compound, symmetry, theory, rigidity modulus [GPa], elastic modulus (E) [GPa], experiment
CaMg8Zn3Te12, "P1, no. 1", r²SCAN+rVV10, 13, 35, -
cubic PbHfO3, Pm-3m, r2SCAN, 94, 240, -
Ti4PdCu, "Cmmm, no. 65", r2SCAN, 53, 141, -
MnFeCo2, "Fm-3m, no. 225", r2SCAN, 123, 306, -
TlCu3S3, "Pm-3n, no. 223", r2SCAN, 9, 25, -
Y2Zn2Ga3, "Cmcm, no. 63", r2SCAN, 66, 156, -
TbFe2GeN, "Cmcm, no. 63", r2SCAN, 78, 197, -
Pd2Cu3, "P4/mmm, no. 123", r2SCAN, 49, 133, -
LiLa4AuO8, Cmmm, r2SCAN, 56, 146, -
K8Pb3HgCl16, "C2/m, no. 12", r²SCAN+rVV10, 9, 24, -
K2ZnS2, "Ibam, no. 72", r2SCAN, 13, 34, -
La31Bi, "Pm-3m, no. 221", r2SCAN, 12, 31, -
GaSnO3, P-31m, r2SCAN, 41, 109, -
Li2ZnW2O8, "P-1, no. 2", r²SCAN+U, 57, 148, -
NiPd2, "I4/mmm, no. 139", r2SCAN, 72, 192, -
MoSb2, "C2/m, no. 12", r2SCAN, 73, 180, -
TiV5C4, C2/m, r2SCAN, 114, 293, -
RhPt2, "Immm, no. 71", r2SCAN, 99, 263, -
CsTl2BS3, "P21/m, no. 11", r²SCAN+rVV10, 8, 22, -
Fe2WO6, "P42/mnm, no. 136", r²SCAN+U+rVV10, 100, 261, -
Tl2SnSb2Te6, P-31m, r²SCAN+rVV10, 13, 34, -
PbLa2Te4, "I-42d, no. 122", r²SCAN+rVV10, 23, 60, -
CsZnF4, C2/c, r2SCAN, 19, 48, -
K3ScSb2, Ibam, r²SCAN+rVV10, 8, 21, -
Si, -, r²SCAN+rVV10, 68, 166, "shear modulus = 63.7 GPa (diamond cubic, 300 K, square root of c44(c11-c12)/2 from single-crystal constants), Young's modulus = 169 GPa (single crystal, bulk crystal)"
LaBiO3, "R3c, no. 161", r2SCAN, 18, 48, -
HfZr9In2, "P4/mmm, no. 123", r2SCAN, 49, 126, -
Ba7W4O19, "C2/m, no. 12", r2SCAN, 51, 129, -
CaAl2Ge2, P-3m1, r2SCAN, 48, 115, -
Nb3Cd2N, "P4132, no. 213", r2SCAN, 104, 263, -
Li2PdSn, "F-43m, no. 216", r2SCAN, 31, 82, -
Sc4AsTe3, "P63/mmc, no. 194", r²SCAN+rVV10, 46, 114, -